Computed values

HSE06 hybrid DFT predicts that a Ge atom (bonded to 1 Si at 2.41 Å and 2 Ge at 2.46 to 2.52 Å; 2.1 Å from the defect's centre; 6.2 Å into the Si0.5Ge0.5 from the interface) at a Si vacancy (charge -1; spin moment 1 μB; 4.9 Å into the Si0.5Ge0.5 from the interface) in a stack of coherently strained Si₀.₅Ge₀.₅ on (001) silicon (remark: one small model of the interface) has a ground-state intrinsic atomic orbital charge q_IAO of Ge of -0.14 e.

HSE06 hybrid DFT gives a Ge atom (bonded to 3 Ge at 2.43 to 2.45 Å; 0.0 Å from the defect's centre; 0.9 Å into the Ge from the interface) at a Ge dangling bond (backed by three Ge) (charge 0; spin moment 1 μB; 0.9 Å into the Ge from the interface) in a stack of GeO₂/Ge(110) interface (remark: one small model of the interface) a ground-state intrinsic atomic orbital charge q_IAO of Ge of 0.02 e.